Task: estimate the r2SCAN+rVV10 with HSE06 band edges result for tetragonal TeO2(100) on a tetragonal CdAs2(110) substrate.
Answer: valence band lineup (TeO2 measured from CdAs2) -2.26 eV and conduction band lineup (TeO2 measured from CdAs2) 0.96 eV

Task: estimate the r2SCAN+rVV10 with HSE06 band edges result for TiO2(101) [I41/amd] on an orthorhombic Ta3N5(001) substrate.
Answer: valence band lineup (TiO2 measured from Ta3N5) -1.58 eV and conduction band lineup (TiO2 measured from Ta3N5) -0.22 eV

Q: What does r2SCAN+rVV10 with HSE06 band edges give for tetragonal ThCl4(001) on a tetragonal AuBr(001) substrate?
A: The valence band lineup (ThCl4 measured from AuBr) is -1.88 eV and the conduction band lineup (ThCl4 measured from AuBr) is 0.70 eV.

Q: What does r2SCAN+rVV10 with dielectric-dependent hybrid r2SCAN band edges give for tetragonal AgInS2(110) on a tetragonal AlInAs2(112) [zincblende (110)] substrate, coincidence cell 2 (remark: not checked against measurements)?
A: The valence band lineup (AgInS2 measured from AlInAs2) is -0.87 eV and the conduction band lineup (AgInS2 measured from AlInAs2) is -0.71 eV.

Q: What does HSE06 give for F-43m InSb(100) on P-4m2 CdZnTe2(001) [zincblende (100)], fit 4 (remark: not checked against measurements)?
A: The valence band lineup (InSb measured from CdZnTe2) is 0.46 eV and the conduction band lineup (InSb measured from CdZnTe2) is -0.99 eV.

Q: What does r2SCAN+rVV10 with HSE06 band edges give for rhombohedral BaB2O4(11-20) on a cubic SrCl2(111) substrate?
A: The valence band lineup (BaB2O4 measured from SrCl2) is -0.40 eV and the conduction band lineup (BaB2O4 measured from SrCl2) is -0.32 eV.

Q: What does r2SCAN+rVV10 with HSE06 band edges give for trigonal Pr2O2Se(0001) on a tetragonal Ba2HfS4(001) substrate (remark: 4f levels left out)?
A: The valence band lineup (Pr2O2Se measured from Ba2HfS4) is 0.31 eV and the conduction band lineup (Pr2O2Se measured from Ba2HfS4) is 1.69 eV.

Task: estimate the r2SCAN+rVV10 with HSE06 band edges result for orthorhombic Sr3Sn2O7(100) on a cubic Ge(100) substrate.
Answer: valence band lineup (Sr3Sn2O7 measured from Ge) -4.27 eV and conduction band lineup (Sr3Sn2O7 measured from Ge) -0.81 eV

Task: estimate the r2SCAN+rVV10 with dielectric-dependent hybrid r2SCAN band edges result for tetragonal ZnGeAs2(110) on a tetragonal ZnSiAs2(110) substrate (remark: not checked against measurements).
Answer: valence band lineup (ZnGeAs2 measured from ZnSiAs2) 0.27 eV and conduction band lineup (ZnGeAs2 measured from ZnSiAs2) -0.53 eV

Task: estimate the r2SCAN+rVV10 with HSE06 band edges result for P-4m2 InGaAs2(112) [zincblende (110)] on P-4m2 AlInAs2(100) [zincblende (110)], fit 3 (remark: not checked against measurements).
Answer: valence band lineup (InGaAs2 measured from AlInAs2) 0.28 eV and conduction band lineup (InGaAs2 measured from AlInAs2) -0.56 eV

Task: estimate the r2SCAN+rVV10 with HSE06 band edges result for cubic KI(100) on a tetragonal BaSrTi2O6(110) [perovskite (100)] substrate.
Answer: valence band lineup (KI measured from BaSrTi2O6) 1.53 eV and conduction band lineup (KI measured from BaSrTi2O6) 2.94 eV

Q: What does r2SCAN+rVV10 with HSE06 band edges give for R3m MoS2(0001) on P-4m2 InGaAs2(112) [zincblende (110)]?
A: The valence band lineup (MoS2 measured from InGaAs2) is -0.57 eV and the conduction band lineup (MoS2 measured from InGaAs2) is 0.28 eV.

Q: What does r2SCAN+rVV10 with HSE06 band edges give for Pa-3 SrN2O6(110) on Fm-3m Li3Sb(110)?
A: The valence band lineup (SrN2O6 measured from Li3Sb) is -5.17 eV and the conduction band lineup (SrN2O6 measured from Li3Sb) is -0.42 eV.

Q: What does r2SCAN+rVV10 with HSE06 band edges give for tetragonal Ga2AsP(112) [zincblende (110)] on a cubic Si(110) substrate, coincidence cell 2 (remark: not checked against measurements)?
A: The valence band lineup (Ga2AsP measured from Si) is -0.02 eV and the conduction band lineup (Ga2AsP measured from Si) is 0.62 eV.

Q: What does r2SCAN+rVV10 with HSE06 band edges give for orthorhombic AlGaN2(110) [wurtzite (10-10)] on a tetragonal Ca4P2O(110) substrate?
A: The valence band lineup (AlGaN2 measured from Ca4P2O) is -2.52 eV and the conduction band lineup (AlGaN2 measured from Ca4P2O) is -0.16 eV.

Task: estimate the r2SCAN+rVV10 with HSE06 band edges result for P42/mnm MgF2(100) on Fm-3m Xe(100).
Answer: valence band lineup (MgF2 measured from Xe) -3.50 eV and conduction band lineup (MgF2 measured from Xe) -0.84 eV

Task: estimate the r2SCAN+rVV10 with HSE06 band edges result for rhombohedral YOF(0001) on a hexagonal ZnO(0001)A substrate.
Answer: valence band lineup (YOF measured from ZnO) -0.10 eV and conduction band lineup (YOF measured from ZnO) 4.04 eV

Task: estimate the r2SCAN+rVV10 with HSE06 band edges result for cubic Ge(110) on a tetragonal AgInS2(110) substrate (remark: not checked against measurements).
Answer: valence band lineup (Ge measured from AgInS2) 1.37 eV and conduction band lineup (Ge measured from AgInS2) 0.59 eV

Task: estimate the r2SCAN+rVV10 with HSE06 band edges result for I4/mcm SrS2(112) on I-42d AgGaS2(101).
Answer: valence band lineup (SrS2 measured from AgGaS2) 0.54 eV and conduction band lineup (SrS2 measured from AgGaS2) 0.65 eV

Q: What does r2SCAN+rVV10 with HSE06 band edges give for cubic BP(111)B on a hexagonal MoSe2(0001) substrate?
A: The valence band lineup (BP measured from MoSe2) is -0.76 eV and the conduction band lineup (BP measured from MoSe2) is -0.21 eV.

Q: What does r2SCAN+rVV10 with dielectric-dependent hybrid r2SCAN band edges give for F-43m CuCl(110) on F-43m BeSe(110) (remark: this method missed its lab check)?
A: The valence band lineup (CuCl measured from BeSe) is -0.17 eV and the conduction band lineup (CuCl measured from BeSe) is -1.03 eV.

Q: What does r2SCAN+rVV10 with HSE06 band edges give for Fd-3m Lu2Sn2O7(110) on I-42d CuAlS2(110)?
A: The valence band lineup (Lu2Sn2O7 measured from CuAlS2) is -2.10 eV and the conduction band lineup (Lu2Sn2O7 measured from CuAlS2) is -0.78 eV.

Task: estimate the r2SCAN+rVV10 with HSE06 band edges result for cubic PbF2(111) on an orthorhombic Ba2ZnAs2(010) substrate.
Answer: valence band lineup (PbF2 measured from Ba2ZnAs2) -3.48 eV

Task: estimate the r2SCAN+rVV10 with HSE06 band edges result for P2/c GdTaO4(001) on F-43m GaAs(110) (remark: 4f levels left out).
Answer: valence band lineup (GdTaO4 measured from GaAs) -3.79 eV and conduction band lineup (GdTaO4 measured from GaAs) 0.51 eV

Q: What does r2SCAN+rVV10 with HSE06 band edges give for I4/mmm Ca4P2O(001) on Pna21 BeSiN2(100)?
A: The valence band lineup (Ca4P2O measured from BeSiN2) is 1.55 eV and the conduction band lineup (Ca4P2O measured from BeSiN2) is -2.92 eV.

Q: What does r2SCAN+rVV10 with HSE06 band edges give for 4H SiC(10-10) on a cubic ZnGa2O4(111) substrate?
A: The valence band lineup (SiC measured from ZnGa2O4) is 2.69 eV and the conduction band lineup (SiC measured from ZnGa2O4) is 1.41 eV.

Q: What does r2SCAN+rVV10 with HSE06 band edges give for cubic HoN(100) on a tetragonal SnO(001) substrate (remark: 4f levels left out)?
A: The valence band lineup (HoN measured from SnO) is 0.16 eV and the conduction band lineup (HoN measured from SnO) is 0.75 eV.

Q: What does r2SCAN+rVV10 with HSE06 band edges give for tetragonal MgF2(110) on a cubic ScPdSb(110) substrate?
A: The valence band lineup (MgF2 measured from ScPdSb) is -7.44 eV and the conduction band lineup (MgF2 measured from ScPdSb) is 1.80 eV.

Task: estimate the r2SCAN+rVV10 with HSE06 band edges result for P-3m1 HfS2(0001) on F-43m SiC(111)B.
Answer: valence band lineup (HfS2 measured from SiC) -0.64 eV and conduction band lineup (HfS2 measured from SiC) -1.02 eV

Task: estimate the r2SCAN+rVV10 with HSE06 band edges result for SiC(111)A [F-43m] on a cubic BP(111)B substrate, coincidence cell 4 (remark: not checked against measurements).
Answer: valence band lineup (SiC measured from BP) -1.20 eV and conduction band lineup (SiC measured from BP) -0.93 eV

Task: estimate the r2SCAN+rVV10 with HSE06 band edges result for P-42m AgIn5Se8(001) on I41/amd BaCu2O2(001).
Answer: valence band lineup (AgIn5Se8 measured from BaCu2O2) -0.89 eV and conduction band lineup (AgIn5Se8 measured from BaCu2O2) -2.30 eV

Task: estimate the r2SCAN+rVV10 with dielectric-dependent hybrid r2SCAN band edges result for tetragonal ZnSnAs2(100) on a cubic GaSb(100) substrate, coincidence cell 2 (remark: not checked against measurements).
Answer: valence band lineup (ZnSnAs2 measured from GaSb) -0.33 eV and conduction band lineup (ZnSnAs2 measured from GaSb) -0.28 eV